Calculated properties

Crystal; Method; Cell volume per atom [Å3/atom]
CsCl-type AlPd; r2SCAN meta-GGA; 14.2